DFT results

| crystal | space group | functional | result |
|---|---|---|---|
| MgCrIrS4 | Imma | HSE06 | calculated bandgap 1.94 eV |
| Ba2HgB2O6 | Aea2, No. 41 | r²SCAN0 | high-frequency dielectric constant 2.73; lowest optical phonon frequency ω_opt(Γ) 43 cm^-1; maximum phonon frequency ω_max at Γ (with NAC) 1440 cm^-1 |
| Be3SiO5 | P2_1, No. 4 | r²SCAN | heat of formation -2.93 eV/atom |
| Co3Mn3Ge2P | P-62m, No. 189 | r²SCAN | largest site-resolved magnetic moment 3.38 μB; μ_0M_s 1.24 T; magnitude of the spin polarisation of the Fermi-level density of states 44 %; energetic preference for ferromagnetism over the lowest-lying alternative ordering 79 meV per magnetic atom |